We ran RPBE//rev-vdW-DF2 on the reaction SiH3CH3* → SiH2CH3* + H* on Si-terminated IrSi(011) (axes b < a < c) (remark: the saddle has no imaginary mode on a rigid slab; it probably has a faster way to split; the saddle is mainly another motion than the bond's breaking) and found that its transition-state energy relative to the gas-phase reactant is 0.24 eV.